Simulation summary

With r²SCAN, we obtain for BaNb2O3(PO4)2 [R-3m] a cell volume per atom of 14.7 Å3/atom.
Calculations on Li2Tl3InBr6 [C2/m] with r²SCAN+rVV10 yield a cell volume per atom of 29.9 Å3/atom.
Calculations on Ba3TiMoO8 [R3m] with r²SCAN yield a cell volume per atom of 16.8 Å3/atom.
With r²SCAN+rVV10, we obtain for Cu2MgSnTe4 [I-42m] a cell volume per atom of 29.5 Å3/atom.